the reaction Rh(C2H4)2(acac)* → Rh(C2H4)2* + acac* on Rh(211) precovered with 5.6 Al per nm² (1.78 nm² cell, acac: acetylacetonate) was studied in optB88-vdW//rev-vdW-DF2 (remark: the same calculation in rev-vdW-DF2 missed its lab check on clean surfaces' barriers; it may split as it lands), where its activation energy from the adsorbed reactant equals 0.17 eV.
Within r2SCAN meta-GGA, a nearest-neighbor Al<sub>Hf</sub>–V<sub>O</sub> pair in baddeleyite-type HfO<sub>2</sub> (O site type: 4 × Hf at mean 2.20 Å, spin polarization 1 μB at q = 0 and 0 μB at q = -1, metastable minimum used for q = 0) (remark: the host also self-traps holes; such values missed their lab check) is found to have a PL band width W(0 K) for hole capture by the -1 state of 0.48 eV.
The Mg<sub>i</sub> defect in ordered Ga<sub>0.25</sub>Al<sub>0.75</sub>P (P-43m, #215) (ordered alloy, chemical potentials referenced to the elemental phases) was studied in rev-vdW-DF2 with HSE06 band edges (remark: a lower state may be missing; not checked against measurements), where its defect formation enthalpy with the Fermi energy at midgap equals 1.31 eV and its energetically most favorable charge state, Fermi level halfway between VBM and CBM equals 2 e.
Within PW6B95-D3(BJ)//ωB97X-D3(BJ), gaseous RhH(OH)Cl3 (remark: a species has a lower, rearranged form) is found to have an E(singlet) − E(triplet) of 17.7 kJ mol⁻¹.
Within harmonic transition-state theory on rev-vdW-DF2, the reaction MoCp2Cl2* + O* → MoCpCl2* + cyclo[CH(O)CHCHCHCH]* on Mo(110) precovered with 9.1 O per nm² (1.75 nm² of surface per periodic cell) (remark: this method missed its lab check on clean surfaces' barriers; the barrier may be far too high, as the path may not begin at the reactant's lowest pose; only an estimate, as no saddle converged; may be too fast, as any rise to the separated fragments isn't counted) is found to have a log10 k<sub>fwd</sub> (s⁻¹ per site, unit coverages) at 200 °C of 3.4, a log10 k<sub>fwd</sub> (s⁻¹ per site, unit coverages) at 300 °C of 5.0 and a log10 k<sub>fwd</sub> (s⁻¹ per site, unit coverages) at 400 °C of 6.2.
Within PBEsol on HSE06 geometries, Zn on B's site in BN (F-43m) (charge 0, spin 1/2, about C3v symmetry, nucleus: Zn with 4 N at 1.80 to 1.86 Å, part of the defect, 1.86 Å from the atom with the most spin) is found to have an eQV_zz/h (⁶⁷Zn) of 44.5 MHz and a net unpaired spin inside the atomic Voronoi polyhedron of 0.083 electrons.
C on O's site next to Si on Zr's site in monoclinic ZrO2 (P21/c) (charge +3, spin 1/2, on the O site with 3 Zr at a mean 2.09 Å, about C1 symmetry, nucleus: Zr with 6 O at 2.02 to 2.26 Å and 1 C at 2.73 Å, 2.73 Å from the atom with the most spin) was studied in DD-PBE0 on HSE06 geometries (remark: the isotropic part is numerically unsure by about 3 MHz; the isotropic part lacks core polarization), where its ⁹¹Zr Fermi contact term A<sub>iso</sub> equals 16.5 MHz.
Within DD-PBE0 on r2SCAN geometries, iridium interstitial in amorphous MgSiO<sub>3</sub> (q = +1, mean over supercells) (remark: not checked against measurements; a learned potential made the glass) is found to have an activation barrier for moving 10 Å from the ground-state site of 2.64 eV.